DFT results

| formula | space group | system | method | remark | result |
|---|---|---|---|---|---|
| YNi4Cd | F-43m, no. 216 | (001) in-plane biaxial strain of -0.5% | SCAN+rVV10 | - | density of states within about 0.2 eV of the Fermi energy 0.643 states/eV per atom |
| BaAu | Pnma, no. 62 | - | TM | doubtful: it includes the strain energy of another functional's geometry | ΔHf -0.57 eV/atom |